Computed values

hybrid DFT (HSE06) gives VInO3 [R3c] (remark: doubtful: it includes the strain energy of another functional's geometry) an energy of mixing from In2O3 and V2O3 in the R-3c structure of 24.78 meV/atom.